DFT results

Task: estimate the r2SCAN result for tetragonal Hf3O8C (I-42m).
Answer: formation energy -2.99 eV per atom

Q: What does LDA give for MAB phase AlMo2B2?
A: The bulk modulus is 261 GPa.